Calculated properties

When NbMoO5Cl (Pm) is calculated with DFT-HSE06, the calculated band gap is 3.17 eV.

We ran DFT-r2SCAN on CoP$_2$ (Pnnm, #58) and found that its formation energy is -0.48 eV/atom.